[HSEsol] In2AlSb2As (P3m1), (11-20) surface, 4.4 Å film: IP = 5.5 eV
[DFT-PBEsol] 1T-HfSe2 (P-3m1), sheet, 1 layer: IP = 5.6 eV
[DFT-PBE] Cr2I2ClBr3, sheet (remark: doubtful): IP = 6.2 eV
[DFT (LDA)] MgSnSSe(11-20) slab (R3m), 3.9 Å film: IP = 5.4 eV
[DFT-PBEsol] Sc2InN3(001) slab (Immm), 19.2 Å film: IP = 3.7 eV
[HSE06@PBE] Sr3As4(010) slab (Fdd2), 13.3 Å film: IP = 3.7 eV
[DFT (LDA)] ordered Sn0.5Ge0.5Se (Pmc2_1), sheet, 2 layers (remark: doubtful): IP = 4.3 eV
[HSEsol] CdPbSeTe(11-20) slab (P3m1), 9.2 Å film: IP = 5.2 eV